DFT results

A lead substitutional on titanium (site 1 of 2) in Ti₄C₃ (C2/m) (under +3% of biaxial strain in the (10-10) plane, 25% Pb) was studied in DFT (PBEsol), where its D(E) averaged from about 0.4 eV below to about 0.4 eV above EF equals 0.560 states/eV per atom.
Within DFT (PBEsol), a tantalum substitutional on titanium (site 2 of 3) in Ti₃NbC₂ (Imm2) (16.7% Ta) is found to have a D(E) averaged from about 0.4 eV below to about 0.4 eV above EF of 0.657 states/eV per atom.
Within DFT (PBEsol), a silver substitutional on copper in Au₂CuSn₃ (P6₃/mcm) (25% Ag) is found to have a D(E) averaged from about 0.4 eV below to about 0.4 eV above EF of 0.358 states/eV per atom.
Within PBE+D3(BJ), WHfMo₂S₅Se₃ (Pm) is found to have a D(E) averaged from about 0.4 eV below to about 0.4 eV above EF of 0.272 states/eV per atom and a mixing energy relative to WMo₃S₅Se₃ and WHf₃S₅Se₃ in the Pm structure of 33.76 meV per atom.